First-principles data

IrMoHf2 [#123]
functional: r2SCAN
Fermi-level density of states g(EF) in the presence of SOC: 0.67 per eV per atom

CuK5PoO2 [#123]
functional: r²SCAN+rVV10
Cu-site Vzz: -9.80 ×10²¹ V/m²
EFG asymmetry parameter η at the Cu site: 0.00
magnitude of the Cu quadrupole coupling constant: 52.2 MHz
highest-frequency Cu NQR line: 26.1 MHz
Po-site Vzz: 8.33 ×10²¹ V/m²
EFG asymmetry parameter η at the Po site: 0.00